{"formula": "Cu2 Ge1 Hg1 S2 Te2", "sg": "Pmn2_1, No. 31", "xc": "SG4", "remark": "doubtful: it includes the strain energy of another functional's geometry", "enthalpy of mixing ΔH_mix from the Pmn21 end members Cu2HgGeS4 and Cu2HgGeTe4 [meV/atom]": 33.71}
{"formula": "Cu4 Ge2 Hg2 S5 Te3", "sg": "Pm, No. 6", "xc": "SG4", "remark": "doubtful: it includes the strain energy of another functional's geometry", "enthalpy of mixing ΔH_mix from the Pmn21 end members Cu2HgGeS4 and Cu2HgGeTe4 [meV/atom]": 38.02}